| Crystal | Space group | Case | Method | Remark | Result |
|---|---|---|---|---|---|
| Si2GeSn | P3m1 | Ga substituting for Si (next to 3 Si and 1 Sn), 5.56% Ga | DFT-PBE | - | density of states within about 0.4 eV of the Fermi energy 0.114 states/eV per atom |
| MgZnO2 | R-3m | neutral Mg-on-Zn antisite, 28-atom cell, from the pure elements | PBE+D3(BJ) | doubtful: it includes the strain energy of another functional's geometry | formation energy E_f -3.01 eV |